Computed values

compound & symmetry & system & method & remark & ²⁹Si principal hyperfine coupling constant (smallest in magnitude) [MHz] & intermediate-magnitude principal value of the ²⁹Si hyperfine tensor [MHz] & largest-magnitude principal value of the ²⁹Si hyperfine tensor [MHz] \\
\hline
4H-SiC & P63mc & B on Si's site next to Cl on C's site, 4H polytype, charge -1, spin 1/2, on the hexagonal site of C and the quasi-cubic site of Si, about C1 symmetry, nucleus: Si with 4 C at 1.88 to 1.89 Å, 2.68 Å from the atom with the most spin & DFT-HSE06 & rough, as it's sensitive to the k-mesh; the isotropic part lacks core polarization & -31.0 & -31.0 & -34.9 \\
β-silicon nitride & - & antisite Si on the N sublattice paired with a B dopant on a Si site (SiN–BSi), charge +1, spin 1/2, on the N site with 3 Si at a mean 1.73 Å, about C1 symmetry, nucleus: Si with 4 N at 1.71 to 1.86 Å, 2.83 Å from the atom with the most spin & DFT-HSE06 & the isotropic part lacks core polarization & -14.2 & -14.9 & -18.3 \\
silicon & - & interstitial Ni paired with a substitutional In atom (Ni_i–In_Si), charge 0, spin 1/2, about Cs symmetry, nucleus: Si with 4 Si at 2.33 to 2.36 Å, 4.47 Å from the atom with the most spin, mean of 2 alike & DFT-HSE06 & the isotropic part lacks core polarization & -15.4 & -15.7 & -24.7 \\